{"formula": "GdNb2Al4 intermetallic", "sg": "I4/mmm", "xc": "DFT-HSE06", "remark": "doubtful: it includes the strain energy of another functional's geometry", "enthalpy of formation [eV atom⁻¹]": -0.48}
{"formula": "TaMo2Si2C5", "sg": "P3m1", "xc": "MS2", "remark": "doubtful: it includes the strain energy of another functional's geometry", "enthalpy of formation [eV atom⁻¹]": 0.36}
{"formula": "CaPd5 intermetallic", "sg": "F-43m", "xc": "PET-OMat-S (machine-learned potential)", "enthalpy of formation [eV atom⁻¹]": -0.34}
{"formula": "Nb3WS6", "sg": "R3", "xc": "DFT-r2SCAN", "enthalpy of formation [eV atom⁻¹]": -0.98}
{"formula": "hafnium chromium aluminum carbide (Hf3CrAl2C2)", "sg": "P3m1", "xc": "WC", "remark": "doubtful: it includes the strain energy of another functional's geometry", "enthalpy of formation [eV atom⁻¹]": -0.54}
{"formula": "Sn3Sb6Te11Se", "sg": "Cm", "xc": "DFT (LDA)", "remark": "doubtful: it includes the strain energy of another functional's geometry", "enthalpy of formation [eV atom⁻¹]": -0.17}
{"formula": "Aurivillius-phase BaBi2Ta2O9", "sg": "I4/mmm", "xc": "SCAN", "enthalpy of formation [eV atom⁻¹]": -2.55}
{"formula": "Sc4CoPt2Pd intermetallic", "sg": "R-3m", "xc": "mBEEF", "enthalpy of formation [eV atom⁻¹]": -1.02}
{"formula": "Sn2C5Si", "sg": "Pmm2", "xc": "DFT-r2SCAN", "enthalpy of formation [eV atom⁻¹]": 1.05}
{"formula": "zirconium titanium tungsten nitride (Zr2TiWN4)", "sg": "C2/m", "xc": "rMS-RPBEl", "remark": "doubtful: it includes the strain energy of another functional's geometry", "enthalpy of formation [eV atom⁻¹]": -1.14}
{"formula": "CoNiCu3Al5", "sg": "Cm", "xc": "DFT-PBEsol", "enthalpy of formation [eV atom⁻¹]": -0.36}
{"formula": "Y4SnSiS2", "sg": "I-4m2", "xc": "DFT-r2SCAN", "enthalpy of formation [eV atom⁻¹]": -1.58}